{"formula": "orthorhombic Mg₂VO₃", "sg": "No. 71", "case": "S_O (site 2 of 2), 1 in 18", "xc": "PBEsol", "remark": "doubtful: this method may have relaxed the cell to another structure than the given one", "calculated largest energy gap near the Fermi level [eV]": 1.089, "calculated electronic gap between occupied and empty levels [eV]": 1.089}